Calculated properties

Task: estimate the an independent-particle absorption spectrum (r2SCAN, shifted to HSE06's gap) result for KMgAs (P4/nmm) (remark: by direct transitions alone, 0.08 eV above the indirect gap).
Answer: absorption onset (α = 1 μm⁻¹) 2.03 eV

Task: estimate the at 0 K, r2SCAN result for NaAlH4 (Cmc21).
Answer: max. clamped EO coefficient r$_{ij}$ 2.48 pm/V, highest clamped EO figure of merit n³r 15.7 pm/V and maximum clamped electro-optic figure of merit n³r/ε (ε along the field) 1.60 pm/V

Task: estimate the DFT-HSE06 result for TlSbS$_2$ (C2/c).
Answer: calculated direct band gap 1.67 eV
In experiments on TlSbS2 (P-1), the smallest direct gap is 1.69 eV (300 K, reflectivity).

Task: estimate the DFT-PBEsol result for Th$_2$Sc (I4/mmm).
Answer: logarithmic average phonon frequency ω$_{log}$ 10.3 meV, London penetration depth λ$_L$ in the clean limit 61 nm, intrinsic coherence length ξ$_0$ 237 nm, spread of SC gap Δ(k) over the FS 40 % and λ$_{ep}$⟨(ħω)²⟩ 88 meV²

Task: estimate the DFT-r2SCAN result for Th2MoC2 (I4/mmm).
Answer: theoretical density 10.18 g/cm³, energy above the lowest-energy combination of other phases 134 meV/atom, cohesive energy (E$_{coh}$) 6.77 eV/atom and electronic DOS g(E$_F$) 0.45 per eV per atom

Task: estimate the DFT-r2SCAN result for Sr2CaCl6 (P-62m).
Answer: theoretical density 3.24 g/cm³, energy above the lowest-energy combination of other phases 28 meV/atom and cohesive energy (E$_{coh}$) 4.28 eV/atom

Q: What does r2SCAN+rVV10 give for AlGeTe (R$\bar{3}$m)?
A: The m$_h$* along the heaviest direction is 1.07 m_0, the splitting between the top two valence bands at the VBM is 0.51 eV, the minimum CB to CB+1 separation ΔE$_{min}$ around the CBM is 1.12 eV, the minimum VB1–VB2 splitting over states near the VBM is 0.41 eV and the larger of the average electron and hole effective masses is 0.35 m_0.

Q: What does DFT-r2SCAN give for BaTiB2O6 (Pmn21)?
A: The electronic part of the relative permittivity (ε$_{el}$) is 3.37, the lowest zone-center optical phonon frequency is -20 cm⁻¹, the maximum phonon frequency ω$_{max}$ at Γ (with NAC) is 1522 cm⁻¹ and the lattice contribution to the static permittivity is 8.3.